DFT results

compound & symmetry & system & method & remark & result \\
\hline
TaW3S5Se3 & Pm & neutral S-site vacancy (VS) (site 2 of 5), 24-atom cell, from the pure elements & SOGGA & doubtful: it includes the strain energy of another functional's geometry & formation energy 3.74 eV \\
h-TiAl2 & - & Sn substituting for Al (SnAl) (site 1 of 3), 1 in 24 & r2SCAN meta-GGA & - & ΔE_sub 0.92 eV \\
AgPbSeF & P4/nmm & neutral Ag interstitial, 32-atom cell, from the pure elements & HSE06 hybrid DFT & doubtful: it includes the strain energy of another functional's geometry & formation energy 2.77 eV \\
CaF2 & Fm-3m & Rh substituting for Ca, 1 in 8 & DFT-LDA & - & net spin magnetization integrated over the cell 3 Bohr magnetons; maximum site-projected spin moment 2.364 Bohr magnetons \\
ScGe2 & Cmcm & (001) surface, 5.7 Å film & BEEF-vdW & doubtful: it includes the strain energy of another functional's geometry & surface formation energy 1.19 J m-2 \\
PtNi7Ge5Si3 & Pm & - & HISS & - & average DOS within approximately ±0.4 eV of the Fermi level 0.202 states/eV per atom \\
Rh2Zn4GeSi & P-6m2 & Pt substituting for Rh (next to 3 Ge and 8 Zn), 1 in 8 & HSE06 hybrid DFT & - & ΔE_sub 0.11 eV \\
Pd5Cu2Sb & C2/m & neutral Cu-site vacancy (VCu), 32-atom cell & r2SCAN meta-GGA & - & average outward displacement of the defect's nearest neighbors -0.026 angstrom; largest host-atom relaxation distance 0.086 angstrom \\
Pd2SnSe3 & P-3 & neutral Pd-site vacancy (VPd) (next to 4 Se and 2 Sn), 36-atom cell, from the pure elements & r2SCAN meta-GGA & - & formation energy 1.11 eV \\
AuCu5 & P-62m & neutral Cu-site vacancy (VCu) (next to 3 Au and 9 Cu), 36-atom cell, Cu-rich & r2SCAN+D3(BJ) & doubtful & formation energy 0.90 eV \\
Ti2Rh5Si & Pbam & - & r2SCAN meta-GGA & - & lattice constant a 5.352 angstrom; unit-cell parameter b 10.45 angstrom; c 3.916 angstrom \\
Ga3Al2As5 & I-4m2 & Ge substituting for Ga (site 2 of 2), 1 in 9 & DFT (PBEsol) & - & ΔE_sub 1.41 eV \\
Au5BiS4(100) surface & P-1 & 8.1 Å film & r2SCAN meta-GGA & - & theoretical band-gap energy 1.02 eV \\
Sc3SiSe2(010) surface & C2/c & 11.4 Å film & r2SCAN+SOC & - & theoretical band-gap energy 0.00 eV \\
RhPd7 & Fm-3m & Pt substituting for Rh, 1 in 4 & MACE-MPA-0 (machine-learned potential) & - & ΔE_sub -0.38 eV \\
Ti2IrAl3 & P6_3/mmc & - & PBEsol+DMFT & - & largest long-lived d-shell local moment in the paramagnetic state 0.421 Bohr magnetons; largest instantaneous d-shell magnetic moment 1.667 Bohr magnetons \\
MgZrPd2(110) surface & Fm-3m & 6.9 Å film & HSE06 hybrid DFT & - & work function Φ 3.98 eV \\
HfPtPd2(100) surface & I4/mmm & 9.9 Å film & r2SCAN meta-GGA & - & surface formation energy 2.10 J m-2 \\
anorpiment (As2S3) & P-1 & Br substituting for S (site 5 of 6), 1 in 24 & r2SCAN+D3(BJ) & - & ΔE_sub 0.44 eV \\
PdAuIn(11-20) surface & R-3m & 6.6 Å film & DFT (PBEsol) & - & average DOS within approximately ±0.2 eV of the Fermi level 0.352 states/eV per atom \\
ZrPdSi & Pnma & Bi substituting for Zr (BiZr), 12.5% Bi & DFT (PBEsol) & - & theoretical gap between the highest occupied and lowest unoccupied levels 0.000 eV \\
CaNi2F6 & C2/m & - & BLYP & - & theoretical band-gap energy 1.66 eV \\
Ba2SnTe3 & C2/c & - & DFT (PBEsol) & - & θD from elastic constants 168.5 K \\
Pt8Ge & I4/mmm & - & r2SCAN meta-GGA & - & lattice constant a 8.290 angstrom; c 3.983 angstrom; density ρ 19.82 g cm⁻³; mean nearest-neighbour (NN) spacing 2.724 angstrom; separation of the closest pair of atoms 2.716 angstrom \\